DFT results

Crystal & Space group & System & Functional & Remark & Result \\
\hline
amorphous InGaZnO$_{4}$ & - & Ga atom (bonded to 4 O; 3.02 Å from the defect) at interstitial H (charge -1; as a hydroxyl; nearest metals Ga at 2.6 Å, Ga at 2.7 Å, In at 2.9 Å, Ga at 3.0 Å and Ga at 3.4 Å) & DFT (r2SCAN) & such values missed their lab check; a learned potential made the glass; metals trap two of the electrons, and in HSE06 such forms are almost never as stable as charge +1; includes a lasting rearrangement of the glass & gallium-71 quadrupolar coupling C_Q -27.9 MHz; asymmetry parameter η of the electric field gradient tensor 0.59 \\
entrance-channel complex of the gas-phase AlCl2F + HF → AlClF2 + HCl protolysis & - & in the singlet electronic state & ωB97X-D3(BJ) & - & distance between the Al and Cl atoms whose bond is broken in the reaction 2.08 Å; Al-Cl Mayer bond order (bond broken by the reaction) 1.23; distance between the H and F atoms whose bond is broken in the reaction 0.95 Å; H-F Mayer bond order (bond broken by the reaction) 0.88; aluminum–fluorine distance for the bond that the reaction forms 2.01 Å; aluminum-fluorine bond order from Mayer analysis for the bond that the reaction forms 0.39 \\
parallel heterobilayer of MgBr$_{2}$ on GaSe with AbbA CaB stacking & - & sites labeled bottom to top, uppercase for anions and lowercase for cations, strained to the same lattice parameter & rev-vdW-DF2 with spin-orbit coupling & not checked against measurements & vacuum-aligned VBM (upper-side vacuum as zero, at 0.21 of the Γ-to-K path) -5.798 eV; fraction of the VBM state localized on layer 1 from the bottom 96 %; fraction of the VBM state localized on layer 2 from the bottom 4 %; energy of the conduction band bottom at the zone centre with the top-side vacuum level set to zero -4.064 eV; fraction of the CBM state localized on layer 1 from the bottom 97 %; fraction of the CBM state localized on layer 2 from the bottom 3 % \\
zinc-blende AsGa & F-43m, no. 216 & gallium antisite on the arsenic site neighboring a gallium antisite on the arsenic site, charge +1, spin 1/2, about Cs symmetry, nucleus: As with 4 Ga at 2.44 to 2.47 Å, 4.18 Å from the atom with the most spin, mean of 2 alike & hybrid DFT (HSE06) & the ground state is unsure; the isotropic part lacks core polarization; in a test radical the isotropic part was over 25% off the all-electron value & A$_{iso}$(⁷⁵As) 22.9 MHz; ⁷⁵As anisotropic hyperfine constant b (A∥ = a + 2b) 18.9 MHz \\
amorphous In-Ga oxide (In:Ga = 1:5) & - & In atom (bonded to 5 O; 3.72 Å from the defect) at an O vacancy holding one H (charge +1; as H on metal; the missing O was bonded to 3 Ga; nearest metals Ga at 2.0 Å, Ga at 2.1 Å, Ga at 2.2 Å, In at 3.5 Å and In at 3.7 Å) & LAK on r2SCAN geometries & such values missed their lab check, which had only other elements; a learned potential made the glass & quadrupole coupling constant C_Q of ¹¹⁵In -290 MHz \\
the reaction Mo(PhMe)2* → Mo(PhMe)* + PhMe* on Mo(110) precovered with 9.1 O per nm² & - & 1.75 nm² cell & rev-vdW-DF2 & this method missed its lab check on clean surfaces' barriers; includes a transfer of charge that depends on the cell, and is probably overstated; the barrier may be too high, as the path starts above the reactants' lowest state; the path may rise further; only an estimate, as no saddle converged & activation energy (E$_{a}$) relative to the adsorbed reactant state 1.60 eV \\
wurtzite GaN & P63mc & Sc on Ga's site next to Zn on Ga's site, charge 0, spin 1/2, about Cs symmetry, nucleus: Ga with 4 N at 1.91 to 1.95 Å, 3.82 Å from the atom with the most spin, mean of 2 alike & r2SCAN on HSE06 geometries & the isotropic part lacks core polarization; in a test radical the isotropic part was over 25% off the all-electron value & Fermi contact term for ⁶⁹Ga -19.8 MHz; axial hyperfine coupling constant b of ⁶⁹Ga (with A∥ = a + 2b) -0.49 MHz \\
H$_{2}$* on Al-terminated RuAl(100) precovered by N(CH$_{3}$)$_{2}$* at 3.7 nm⁻² & - & 1.07 nm² surface supercell & RPBE//rev-vdW-DF2 & the same calculation in rev-vdW-DF2 missed its lab check on clean surfaces; the layer rearranges into a lower form than its reference & energy of adsorption (negative = exothermic) 0.02 eV; change in adsorption energy relative to the clean surface (positive = weaker binding) 0.02 eV \\
As-vacancy defect near the interface of pseudomorphically strained In$_{0.5}$Al$_{0.5}$As on In$_{0.5}$Ga$_{0.5}$As(001) & - & 0.7 Å into the In0.5Ga0.5As from interface 1, at a site bonded to 1 Al + 1 Ga + 2 In & TASK & one site in one model; one charge is only metastable; the same calculation in HSE06 missed its lab check & E(+3/+2) − E$_{V}$, with E$_{V}$ of In$_{0.5}$Ga$_{0.5}$As -0.28 eV; E(+3/+1) − E$_{V}$, with E$_{V}$ of In$_{0.5}$Ga$_{0.5}$As -0.54 eV; E(+2/+1) − E$_{V}$, with E$_{V}$ of In$_{0.5}$Ga$_{0.5}$As -0.80 eV; E(-1/-2) − E$_{V}$, with E$_{V}$ of In$_{0.5}$Ga$_{0.5}$As 1.17 eV \\
monoclinic HfO$_{2}$ (P21/c) alloyed with Ca and Nb at 6.25% and 12.5% of the metal sites, respectively & - & zero stress, one Hf$_{26}$Nb$_{4}$Ca$_{2}$O$_{64}$ special quasirandom structure (SQS) & DFT (r2SCAN) & not checked against measurements & relative energy (polar Pca2_1 phase = 0) -74.9 meV per formula unit \\
hydroxylated m-HfO$_{2}$(-111) with 2.3 terminal and 2.3 bridging OH groups per nm² & - & band of the Al-O stretch of OH bonded to Al and Hf (mixed with the rock of CH2 bonded to Al and C; one mode per cell) at the reacting site after the step O-H* + AlEt3 → O-AlEt2* + C2H6, 1.3 nm² supercell & r2SCAN+rVV10 & not checked against measurements; the product may have lower forms & IR intensity per cell with the field normal to the surface 0.1 km/mol \\
amorphous In-Zn oxide (In:Zn = 1:1) & - & O atom (bonded to 2 In and 2 Zn; 3.67 Å from the defect) at an O vacancy (charge +2; the missing O was bonded to 1 In and 3 Zn; nearest metals In at 1.9 Å, Zn at 2.2 Å, Zn at 2.6 Å, Zn at 3.0 Å and Zn at 3.3 Å) & DFT (r2SCAN) & not checked against measurements; a learned potential made the glass; includes a lasting rearrangement of the glass; without the cell's charged background, about 0.2 eV higher per unit of positive charge; with the core hole its sign may differ & O 1s BE shift (initial state only) vs. mean O BE of the defect-free film 0.50 eV; initial-state O 1s core-level binding energy shift relative to the same atom in the defect-free structure 0.08 eV \\